Simulation summary

Task: estimate the r²SCAN result for Y₆AlSi₂ (yttrium aluminum silicide) (space group Immm, no. 71).
Answer: magnetization M 0.03 Bohr magnetons per atom

Q: What does r2SCAN+U give for braunite Mn₇SiO₁₂?
A: The magnetization M is 1.45 Bohr magnetons per atom.

Q: What does r²SCAN give for CaGe2O5 (space group Cmce)?
A: The magnetization M is 0.00 Bohr magnetons per atom.

Q: What does r²SCAN give for Pb2MgO3 (space group Pnma)?
A: The magnetization M is 0.00 Bohr magnetons per atom.